Calculated properties

Q: What does TASK give for a Ga vacancy near the interface of Al2O3 on GaN(0001) (1.6 Å into the GaN from interface 2, the N face, (000-1), of GaN against Al2O3, at a site bonded to 4 N) (remark: one site in one model; not converged with the cell's size; the same calculation in HSE06 missed its lab check)?
A: The trap energy ET − EV for the -2/-3 transition, with respect to the GaN valence band is 2.09 eV.

Task: estimate the DFT (r2SCAN) result for an O vacancy near the interface of SiO2 on GaN(1-100) (4.3 Å into the amorphous SiO2 from interface 2, at a site bonded to 2 Si) (remark: one site in one model; a metastable level in HSE06; not converged with the cell's size; the same calculation in HSE06 missed its lab check).
Answer: trap energy ET − EV for the +2/+1 transition, with respect to the GaN valence band 2.14 eV